1. interfacial N dangling bond backed by two Ga and one Al, with H added, in Si3N4 on the polar faces of Al0.25Ga0.75N, 1.1 Å from the Si3N4/N-face Al0.25Ga0.75N(000-1) interface (interface 2), on the Al0.25Ga0.75N side: HSE06 (remark: one site in one model; a lower structure may be missing; not checked against measurements) Eb (>0 bound) vs. interstitial H at 5.8 Å in Al0.25Ga0.75N, EF = E_VBM(Al0.25Ga0.75N) 0.85 eV, E_bind(H) w.r.t. H_i 5.8 Å into Al0.25Ga0.75N, positive if bound, EF = E_midgap of Al0.25Ga0.75N 2.43 eV, hydrogen binding energy (> 0 if bound) relative to the interstitial 5.8 Å within Al0.25Ga0.75N, EF at the CBM of Al0.25Ga0.75N 1.50 eV